{"formula": "Sr6GaRu2O12", "sg": "#12", "xc": "DFT (r2SCAN)", "average Bader charge of Sr [e]": 1.60, "average Bader charge of Ga [e]": 2.00, "average Bader charge of Ru [e]": 1.96, "average Bader charge of O [e]": -1.29}